First-principles data

crystal & system & method & R(O-Ge) in the transition-state geometry, new bond [Å] & R(H-Ge) in the transition-state geometry, new bond [Å] & TS bond length of the O–H bond that is cleaved [Å] & lower bound on the magnitude of the imaginary frequency at the transition state [cm-1] \\
\hline
otherwise hydrogen-covered germanium (110) surface & reaction H2O(g) → OH* + H* (dissociative adsorption) at two bonded surface atoms (bare Ge and bare Ge), 1.36 nm² surface cell & r2SCAN+rVV10 & 1.96 & 1.77 & 1.40 & 1262 \\